Calculated properties

Hf3ZrO8 [P1] by mBJ (remark: doubtful: the differences between the cells may be largely numerical noise or rounding) -> mh* (harmonic average over directions) 2.683 m₀
TaNb2AsO10 [Amm2] by optB88-vdW -> mh* (harmonic average over directions) 1.951 m₀
HgYCsSe3 [No. 63], +2% biaxial strain in the (001) plane, other dimensions held by LDA -> mh* (harmonic average over directions) 0.377 m₀, ΔE vs. the undeformed cell 5.038 meV atom⁻¹, average of the two in-plane principal stresses (tension taken as positive) 1.312 GPa
CaSnZr2O6 [P4/mmm] by PBE (remark: doubtful) -> mh* (harmonic average over directions) 1.605 m₀
ordered Sn0.5Si0.5O2 [No. 3] by r²SCAN -> mh* (harmonic average over directions) 5.633 m₀
Bi2TlRbO4 [No. 5] by PBE -> mh* (harmonic average over directions) 1.606 m₀
ordered Hf0.25Zr0.75O2 [No. 38], +1.5% biaxial strain in the (001) plane by PBE (remark: doubtful) -> mh* (harmonic average over directions) 1.469 m₀
ordered Mg0.5Zn0.5S [No. 8] by PBEsol -> mh* (harmonic average over directions) 0.554 m₀